Calculated properties

We ran r²SCAN on a SnGaPt4(101) slab [P4/mmm] (10.2 Å film) and found that its calculated electronic band gap is 0.00 eV.
When an Au2Ca5(001) slab [C2/c] (3.8 Å film) is calculated with r2SCAN+D3(BJ)-ATM, the calculated electronic band gap is 0.00 eV.
When a Zn3S2Te(11-20) slab [P3m1] (4.0 Å film) is calculated with HSE, the calculated electronic band gap is 3.71 eV.
We ran HSE12s on IrV3Zr2 [P63/mmc] and found that its calculated electronic band gap is 0.00 eV.
We ran r²SCAN on potassium tetrafluoropalladate(II) [C2/m] and found that its calculated electronic band gap is 2.42 eV.
When Sc2Ru3In [Cmmm] is calculated with HSE, the calculated electronic band gap is 0.00 eV.
When a (10-10) film of LiYCu2P2 (about 14 Å thick, with Au for the outermost Cu) is calculated with HSE, the calculated electronic band gap is 0.00 eV.
When Cd4As3P5 [P1] is calculated with mTASK, the calculated electronic band gap is 2.29 eV.
We ran HISS on an Au3Rb5O2(100) slab [Pbam] (11.0 Å film) and found that its calculated electronic band gap is 2.09 eV.
When Sn2Au3 [Fdd2] is calculated with OFR2, the calculated electronic band gap is 0.00 eV.
When the (100) surface of V2Co2Au [P4/mbm] (10.2 Å film) is calculated with GGA-PBEsol, the calculated electronic band gap is 0.00 eV.
We ran r²SCAN on the (100) surface of NpOSe [P4/nmm] (9.5 Å film) (remark: doubtful) and found that its calculated electronic band gap is 0.00 eV.
When a TiWO4(110) slab [I41md] (9.5 Å film) is calculated with HSE, the calculated electronic band gap is 0.00 eV.
When double perovskite WNiCa2O6 is calculated with HSEsol, the calculated electronic band gap is 3.95 eV.
When a trigonal InNa3Cl6(0001) slab (12.4 Å film) is calculated with GGA-PBEsol, the calculated electronic band gap is 3.91 eV.
When a CrCoP2(001) slab [P21/m] (17.3 Å film) is calculated with HSE, the calculated electronic band gap is 0.00 eV.
We ran HSE on the (101) surface of TiVAs [P4/nmm] (9.5 Å film) and found that its calculated electronic band gap is 0.00 eV.
When an AgPdPtB(11-20) slab [R3m] (7.7 Å film) is calculated with HSE, the calculated electronic band gap is 0.00 eV.
When a Sn3GaPt2Ca2(010) slab [Cm] (10.9 Å film) is calculated with r²SCAN, the calculated electronic band gap is 0.00 eV.
When a ZnCdTe2(110) slab [Pmc21] (7.7 Å film) is calculated with HSE, the calculated electronic band gap is 2.37 eV.
When a ScTe2(001) slab [Immm] (13.5 Å film) is calculated with r²SCAN, the calculated electronic band gap is 0.00 eV.
When CoPt3 [R-3m] is calculated with HSE12s, the calculated electronic band gap is 0.00 eV.
When a thin film exposing the (001) face of InBa4O (about 9 Å thick (on the ordered crystal's own axes), with Sr for the outermost Ba) is calculated with HSE, the calculated electronic band gap is 0.00 eV.
We ran HSE on Ag5SrSe4 [Immm] and found that its calculated electronic band gap is 0.00 eV.
We ran rev-vdW-DF2 on a 2D sheet of CrHfS2Te2 [P2/m] (2 layers) and found that its calculated electronic band gap is 0.00 eV.
We ran HSE on InBi [P-6m2] and found that its calculated electronic band gap is 0.00 eV.
We ran GGA-PBEsol on a K5H3F2(010) slab [C2/m] (3.8 Å film) and found that its calculated electronic band gap is 2.64 eV.
We ran HSE06+D3 on a sheet of ZrSnS4 [P21/m] (1 layer) and found that its calculated electronic band gap is 2.19 eV.
When a thin film exposing the (11-20) face of BeK2Rb2As2 (about 8 Å thick (on the ordered crystal's own axes), with Mg for the outermost Be) is calculated with HISS, the calculated electronic band gap is 0.93 eV.
We ran HSE on the (10-10) surface of Y3Ir2NiAl3 [P-62m] (17.9 Å film) and found that its calculated electronic band gap is 0.00 eV.
When the (001) surface of LiO2 [Pa-3] (4.8 Å film) is calculated with GGA-PBEsol, the calculated electronic band gap is 0.00 eV.
When the (010) surface of Ga3NP2 [Imm2] (21.9 Å film) is calculated with r²SCAN, the calculated electronic band gap is 0.71 eV.